Simulation summary

r²SCAN on HSE06 geometries predicts that a substitutional S atom adjacent to a substitutional C atom in elemental silicon (charge +1, spin 1/2, about C3v symmetry, nucleus: S with 3 Si at 2.30 to 2.31 Å, part of the defect, 3.21 Å from the atom with the most spin) (remark: sensitive to the k-mesh; the isotropic part lacks core polarization) has an isotropic ³³S hyperfine coupling a of 29.3 MHz and an axial ³³S hyperfine coupling b (A∥ = a + 2b) of 1.13 MHz.